Compound & Symmetry & Case & Functional & Calculated direct band gap [eV] \\
\hline
Ga$_2$Cs$_2$As$_2$O(110) surface & C2/m, No. 12 & d$_{slab}$ = 7.6 Å & HSE & 2.055 \\
Cd$_3$PbS$_4$(010) surface & Cm, No. 8 & d$_{slab}$ = 10.5 Å & HSE & 2.312 \\